Calculated properties

GGA-PBEsol gives RuIr3 (space group Imm2) a calculated band gap of 0.00 eV.
GGA-PBE predicts that a (010)-oriented Ni2GeSi surface (space group Pmn2_1) (thickness t = 16.0 Å) has a mean distance to the nearest neighbour of 2.327 Å, a distance between the film's outermost nuclei of 15.20 Å and a shortest distance between two atoms of 2.265 Å.
HSE06+D3(BJ) gives beta-tridymite silica a calculated band gap of 7.09 eV. Experiment gives SiO2 (phase not stated) a band gap of 9.0 eV (indirect).
r2SCAN+rVV10 predicts that GaInP2 (space group Pmn2_1) ((001) biaxial strain, ε_∥ = -2.25%) has a calculated widest gap near the Fermi level of 1.310 eV and a calculated gap between filled and empty levels of 1.310 eV. As measured, unstrained GaInP2 (phase not stated) has a band gap of 1.86 eV (lattice-matched to GaAs; varies with ordering).
PET-OMAD-S (machine-learned potential) predicts that Nb2Ta4N3 (space group C2/m) has a shear modulus (Hill average) of 117.8 GPa, a Young's modulus (Hill average) of 306.1 GPa, a highest zone-centre vibration of the computed cell of 606.0 cm⁻¹, an energy of mixing from Nb2N and Ta2N in the P-31m structure of -7.775 meV/atom, a Poisson's ratio (Hill average) of 0.300 and a longitudinal speed of sound in a polycrystal of 5.550 km/s.
revPBE predicts that a (10-10)-oriented w-boron nitride surface (thickness t = 11.1 Å) has an ionization energy of 6.42 eV.
GGA-PBE predicts that a (110) slab of potarite (HgPd) (thickness t = 12.7 Å) has a density of states within about 0.2 eV of the Fermi level of 0.278 states/eV per atom.
r²SCAN predicts that neutral antisite lead on the mercury sublattice in HgPbSTe (space group R3m) (supercell size: 32 atoms, reference: pure elements) has a formation energy of -0.13 eV.
PBE+D4 gives a (11-20)-oriented Al4GaP5 surface (space group R3m) (thickness t = 3.9 Å) (remark: doubtful: it includes the strain energy of another functional's geometry) a surface energy of 0.96 J/m2.
GGA-PBE gives Ba2TiRuO6 (space group P4/mmm) a density of states within about 0.4 eV of the Fermi level of 0.416 states/eV per atom.
GGA-PBE gives InBNP (space group R3m) a formation energy of -0.15 eV/atom.
GGA-PBEsol gives the neutral magnesium self-interstitial in Al2MgS2Se2 (space group I4_1md) (28 atoms/cell) a largest shift of a host atom of 1.735 Å.